DFT results

Crystal	Symmetry	Case	Functional	Result
Fe$_{3}$CrSn$_{2}$(PO$_{4}$)$_{6}$	R3, no. 146	Sn-119 Mossbauer data	r²SCAN	⟨δ⟩ relative to CaSnO$_{3}$ or SnO$_{2}$ 2.38 mm/s
BaGdAuSe3	Cmcm	-	HSE	theoretical bandgap 1.95 eV